Calculated properties

binary-encounter-Bethe (BEB) theory on G0W0 levels//ωB97X-D3(BJ) gives gaseous c-C4H7F (name: fluorocyclobutane) (remark: not checked against measurements) a total electron ionization cross section at 12 eV of 0.0600 Å², a total electron ionization cross section at 15 eV of 0.918 Å², a total electron ionization cross section at 20 eV of 3.12 Å², a total electron ionization cross section at 30 eV of 6.87 Å², a total electron ionization cross section at 50 eV of 10.3 Å² and a total electron ionization cross section at 70 eV of 11.2 Å².